Crystal	Space group	Method	Remark	Result
Hg2SSe	P-4m2, #115	r2SCAN	doubtful	V/N 27.9 Å³/atom
ZrTiS2Se2	P3m1	r²SCAN+rVV10	-	conduction-band effective mass 0.74 mₑ